fluorite-type cobalt disilicide, point defect $\mathrm{Ge_{Co}}$, site fraction 1/8
functional: r2SCAN+rVV10
ΔE$_{sub}$: 2.53 eV

InCdSbS in R3m, rhombohedral, point defect $\mathrm{Cu_{Cd}}$, site fraction 1/7
functional: r2SCAN meta-GGA
remark: doubtful
ΔE$_{sub}$: 1.15 eV